Computed values

[r2SCAN] an O vacancy holding one H in amorphous In-W oxide (In:W = 5:1), charge 0, with H bonded to In at 1.86 Å, In at 2.01 Å, and 2.66 Å from the nearest O (remark: a learned potential made the glass): q_Bader(H) = -0.47 e